DFT (r2SCAN) run on Sr2MnReO6 (C2/m) finished: formation energy per atom = -2.45 eV per atom
DFT (r2SCAN) run on CsVCl6 (F-43m) finished: D_calc = 2.50 g/cm³, decomposition energy ΔE_d (compound minus competing phases) = 27 meV per atom, energy of cohesion = 3.15 eV per atom
a learned potential, which relaxed it where DFT didn't run on Mg2Ni3GaH2 (P4/mmm) finished: MLIP-relaxed volume = 10.53 Å3/atom, formation energy after relaxation with a machine-learned potential only = -0.273 eV per atom, energy above hull after MLIP-only relaxation = 51 meV per atom
G0W0@r2SCAN run on Sr2H3Br (P-3m1) finished: offset of the lowest direct bandgap above the fundamental bandgap in one-shot GW before excitonic corrections = 0.00 eV
DFT (r2SCAN) run on K2ReCl4F2 (I4/mmm) finished: maximum atomic magnetic moment μ_max = 1.36 Bohr magnetons, net magnetization = 0.00 T, ferromagnetic stabilization energy relative to the lowest competing magnetic order = -9 meV per magnetic atom
r2SCAN+U run on KNaV2Cl6 (P312) finished: D_calc = 2.53 g/cm³
DFT (r2SCAN) run on NaRu3IrO8 (Cm) finished: formation energy per atom = -1.15 eV per atom
DFT (r2SCAN) run on Ca2ZnAs2 (Cmc21) finished: D_calc = 4.14 g/cm³, decomposition energy ΔE_d (compound minus competing phases) = -69 meV per atom, energy of cohesion = 3.44 eV per atom
DFT (r2SCAN) run on FeCoRuSi (F-43m) finished: formation energy per atom = -0.42 eV per atom
DFT (r2SCAN) run on Mn2IrPt (P4/mmm) finished: maximum atomic magnetic moment μ_max = 3.79 Bohr magnetons, net magnetization = 0.00 T, spin polarization ratio at the Fermi energy (absolute value) = 0.0 %, ferromagnetic stabilization energy relative to the lowest competing magnetic order = -117 meV per magnetic atom
r2SCAN+rVV10 run on CsTlO2 (I-42d) finished: D_calc = 7.21 g/cm³, decomposition energy ΔE_d (compound minus competing phases) = 12 meV per atom, energy of cohesion = 3.34 eV per atom
DFT-PBE run on CrVO4 (Cc) finished: D_calc = 4.58 g/cm³, energy of cohesion = 5.82 eV per atom